Computed values

Zn6SSe5 (space group Pmm2), substitutional As on the Se site (As_Se) (site 2 of 3), 1 in 10 | r²SCAN | substitution energy 2.2 eV
W2Ti3V3Si8 (space group Pmm2), Zr substituting for W (next to 6 Si, 2 Ti and 4 W), 1 in 4 | HSE03 | density of states within about 0.4 eV of the Fermi level 0.397 states/eV per atom
MgSiPAs, film with its surfaces parallel to the (010) planes, about 8 Å thick ({110} on the underlying tetragonal axes) | GGA-PBEsol | electron affinity 4.3 eV
In2Ga4As3Sb3 (space group P31m) | HISS | theoretical widest gap near the Fermi level 0.642 eV | theoretical gap between filled and empty levels 0.642 eV